PBEsol, with the gap widened to HSE06's gives ZnIn<sub>2</sub>SnP<sub>4</sub> (space group I-42m, no. 121) a high-frequency dielectric constant with the band gap corrected to the HSE06 value of 9.8 and a static dielectric constant with the band gap corrected to the HSE06 value of 12.4.

revTPSS gives LaCo<sub>2</sub>B<sub>2</sub> (space group I4/mmm, no. 139) an atomic volume of 12.9 Å³/atom.

r2SCAN predicts that the (321) surface of Mg<sub>5</sub>Cd<sub>2</sub>Ga (space group I4/mcm, no. 140) has a work function φ of 3.78 eV.

r2SCAN+rVV10 predicts that Pb<sub>3</sub>Te<sub>2</sub>Se (space group P-3m1, no. 164) has an E<sub>f</sub> of -0.54 eV atom⁻¹.

r2SCAN+U gives Mg<sub>17</sub>CoO<sub>18</sub> (space group P-3m1, no. 164) an E<sub>f</sub> of -2.95 eV atom⁻¹.

r2SCAN predicts that BaBAsO5 (space group P3121) has an E<sub>f</sub> of -2.38 eV atom⁻¹.

HSE06 with spin-orbit coupling gives SbAsTe<sub>2</sub>Se (space group R3m, no. 160) a theoretical band-gap energy of 0.38 eV.

HSE06 predicts that ThSi<sub>3</sub>O<sub>8</sub> (space group C2/m, no. 12) has a theoretical smallest direct gap of 6.38 eV.

r2SCAN gives BaSrCrWO<sub>6</sub> (space group F-43m, no. 216) an E<sub>f</sub> of -2.79 eV atom⁻¹.

r2SCAN gives Be<sub>2</sub>ThGeN<sub>4</sub> (space group I-42m, no. 121) a ρ<sub>calc</sub> of 7.21 g/cm3 and an E<sub>coh</sub> per atom of 5.50 eV atom⁻¹.

r2SCAN+rVV10 predicts that CoIrSe<sub>3</sub> (space group P2<sub>1</sub>/c, no. 14) has a bulk modulus B<sub>0</sub> of 141 GPa.

r2SCAN gives La<sub>2</sub>AcRhO<sub>7</sub> (space group Cmcm, no. 63) a theoretical band-gap energy of 0.05 eV.

PBEsol, with HSE06's band energies predicts that B3 beryllium telluride (carriers: holes) has a μ<sub>h</sub> (best axis, full matrix elements) of 500 cm²/(V s), a product of the hole mobility and the 3/2 power of the relative DOS effective mass of 260 cm²/(V s), a momentum scattering time of holes of 110 fs, an absolute value of the Seebeck coefficient S at p = 10¹⁸ cm⁻³ (p-type, same model) of 380 μV K⁻¹, a relative contribution of acoustic modes to the resistivity of holes, to the nearest 5% of 30 % and a valence-band DOS mass m*<sub>DOS</sub> based on HSE06 band energies of 0.64 m_0.

r2SCAN+rVV10 predicts that ZnGa2SiN4 (space group I-42m) has a ρ<sub>calc</sub> of 5.59 g/cm3, an energy relative to competing phases of 10 meV/atom and an E<sub>coh</sub> per atom of 4.83 eV atom⁻¹.

Boltzmann equation in r2SCAN gives Cs<sub>4</sub>Mg<sub>3</sub>Br<sub>4</sub>Cl<sub>6</sub> (space group Cmce, no. 64) (temperature: 300) an average lattice thermal conductivity at 300 K (r2SCAN) of 0.35 W/m-K, a r2SCAN BTE phonon thermal conductivity κ<sub>ph</sub> in the direction of poorest heat conduction at 300 K of 0.27 W/m-K, a ratio of maximum to minimum directional lattice thermal conductivity at 300 K from the Boltzmann transport equation with the r2SCAN functional of 1.50, a ⟨Γ/ω⟩ (phonon BTE, r2SCAN, 300 K) of 6.90 % and a coherence fraction κ<sub>C</sub>/(κ<sub>P</sub> + κ<sub>C</sub>) at 300 K from r2SCAN BTE calculations of 47.81 %.

r2SCAN gives the (201) surface of CsBaBi (space group Pnma, no. 62) a specific surface energy of 0.31 J/m^2.